First-principles data

| crystal | space group | method | remark | incompressibility [GPa] |
|---|---|---|---|---|
| tetragonal InSbSe<sub>2</sub> | P4/mmm, #123 | GAM | doubtful: the cell is unstable against strain in DFT | 39 |